First-principles data

We ran DFT (r2SCAN) on nickel monoaluminide (space group Pm-3m, No. 221) (uniaxial tension along [111] superimposed on a constant hydrostatic pressure of 8 GPa, other stress components relaxed, stress and strain relative to the hydrostatic state) (remark: past the first instability in r2SCAN) and found that its shortest interatomic distance d(Ni–Al) at the highest stress for pairs that were neighbours before straining is 2.41 Å, its d_max(Ni–Al) at peak stress over pairs that are neighbors at zero strain is 3.05 Å, its d_min(Ni–Ni) at peak stress (neighbor pairs of the unstrained lattice) is 2.99 Å, its longest Ni–Ni bond length at peak stress (bonds as defined in the unstrained crystal) is 2.99 Å, its d_min(Al–Al) at peak stress (neighbor pairs of the unstrained lattice) is 2.99 Å and its longest Al–Al bond length at peak stress (bonds as defined in the unstrained crystal) is 2.99 Å.